DFT results

(100) G-phase Al16Co7Ti6 surface | r2SCAN | γ_surf 2.19 J m⁻²
tetragonal Al2FeNi5 (P4/mmm) | r2SCAN | ρ_calc 7.46 g/cm^3 | energy above the lowest-energy combination of other phases 35 meV atom⁻¹ | E_coh 4.77 eV atom⁻¹ | density of states at the Fermi energy 0.44 per eV per atom
cubic TaW (Fd-3m), Be_i defect | r2SCAN (remark: sensitive to the k-mesh) | Eb of one added Be atom -3.55 eV
Sr2Pt4Si2AsP (I-4m2) | r2SCAN | E_form -0.90 eV atom⁻¹
tetragonal FePTa4 (P4/mcc) | r2SCAN (remark: the magnetic order is undecided) | largest site-resolved magnetic moment 1.39 μB | magnetisation μ0M 0.00 T | spin polarization ratio at the Fermi energy (absolute value) 0.00 % | energy by which FM order is favored over the best competing order -2 meV per magnetic atom
monoclinic IrTe2 (C2/m) | r2SCAN | ρ_calc 10.21 g/cm^3 | energy above the lowest-energy combination of other phases -58 meV atom⁻¹ | E_coh 4.23 eV atom⁻¹ | density of states at the Fermi energy 0.17 per eV per atom; vs expt.: IrTe2 (P-3m1): density 10.3 g/cm³ (X-ray density)
MgRuSn2 (Fm-3m) | r2SCAN | ρ_calc 8.05 g/cm^3 | E_coh 3.52 eV atom⁻¹ | density of states at the Fermi energy 0.424 per eV per atom
monoclinic S3Sr (Pc) | r2SCAN | ρ_calc 3.03 g/cm^3 | energy above the lowest-energy combination of other phases 30 meV atom⁻¹ | E_coh 3.85 eV atom⁻¹
Ra5Ta4O15 (P-3m1), (0001) surface | r2SCAN | ionization potential 4.81 eV
Tl4TeCl2 (I-42d) | r2SCAN+rVV10 | bulk modulus K 25 GPa
orthorhombic BiCa2MnO6 (Cmc21) | r2SCAN | bulk modulus K 72 GPa
hexagonal GdNiZn (P-62m) | r2SCAN | equilibrium crystal shape (ECS) elongation 1 | degree of flatness of the equilibrium particle shape 1.032 | fraction of the Wulff shape covered by the predominant {hkl} family 54 % | ⟨γ⟩_Wulff 1.26 J m⁻² | ΔEf (5 nm particle) -0.207 eV atom⁻¹ | Wulff crystal sphericity 0.96